DFT results

* fluorinated anatase TiO2(101), with 10.3 F per nm², reaction Ti(NMe2)2* + F* + Ga(NMe2)3(g) → Ti(NMe2)3* + GaF(NMe2)2(g) at a top Ti atom (originally bonded to 4 O and 2 F), 1.16 nm² cell: RPBE//r²SCAN+rVV10 (remark: not checked against measurements; a state may be metastable) reaction energy of the ligand's uptake 0.50 eV
* α-AlF$_{3}$(01$\bar{1}$2) at its sixfold-coordinated site, reaction Al(CH3)2* + F* + CH4(g) → Al(CH3)3* + HF(g) at a top Al atom (originally bonded to 6 F), 1.92 nm² surface cell: RPBE//r²SCAN+rVV10 (remark: not checked against measurements) reaction energy of the ligand's uptake 2.67 eV
* β-ZrF$_{4}$(100) with one added ZrF$_{4}$ unit, reaction Zr(tfac)3* + F* + Htfac(g) → Zr(tfac)4* + HF(g) (tfac = trifluoroacetylacetonate) at the added Zr atom (originally bonded to 6 F), 1.54 nm² surface cell: r²SCAN+rVV10 (remark: not checked against measurements; a state may be metastable; crowded by its periodic images) reaction energy of the ligand's uptake 0.87 eV
* HfF$_{4}$(100) plus one HfF$_{4}$ unit, reaction HfI2* + F* + HI(g) → HfI3* + HF(g) at the added Hf atom (originally bonded to 6 F), 1.52 nm² surface cell: rev-vdW-DF2//r²SCAN+rVV10 (remark: not checked against measurements) reaction energy of the ligand's uptake 0.48 eV
* fluorinated α-Al$_{2}$O$_{3}$(0001) with 10.2×10¹⁴ F/cm², reaction Al(acnac)2* + F* + Hacnac(g) → Al(acnac)3* + HF(g) (acnac = 4-iminopent-2-en-2-olate) at a top Al atom (originally bonded to 3 F and 3 O), on a reconstructed surface, cell area 1.37 nm²: r²SCAN+rVV10 (remark: not checked against measurements; a state may be metastable; crowded by its periodic images; the surface has many rebuilt forms, and lower ones may exist) reaction energy of the ligand's uptake 0.15 eV
* HfO$_{2}$($\bar{1}$11) (monoclinic, fluorinated surface, 18.3 F/nm²), reaction Hf* + F* + Hacnac(g) → Hf(acnac)* + HF(g) (acnac = 4-iminopent-2-en-2-olate) at a top Hf atom (originally bonded to 6 F; already out on the surface, 6.3 Å from its lattice site), on a reconstructed surface, cell area 1.31 nm²: rev-vdW-DF2//r²SCAN+rVV10 (remark: not checked against measurements; the surface has many rebuilt forms, and lower ones may exist; the surface is metastable, as it has a lower form) reaction energy of the ligand's uptake -0.50 eV
* GaN(0001) with Cl at three quarters of a monolayer relative to the top Ga layer, reaction Ga* + Cl* + CF3COOH(g) → Ga(CF3COO)* + HCl(g) at a top Ga atom (originally bonded to 3 N and 2 Cl), 1.05 nm² surface cell: r²SCAN+rVV10 (remark: not checked against measurements; the polar slab has an unscreened field) reaction energy of the ligand's uptake -0.71 eV
* adsorbate-free Cr$_{2}$O$_{3}$(01$\bar{1}$2), reaction Cr(HCOO)2* + HCOOH(g) → Cr(HCOO)3* + H* (on O) at a top Cr atom (originally bonded to 5 O), 1.32 nm² surface cell: r²SCAN+rVV10 (remark: not checked against measurements; a state may be metastable; the last uptake includes an O atom's return to its site) reaction energy of the ligand's uptake -2.34 eV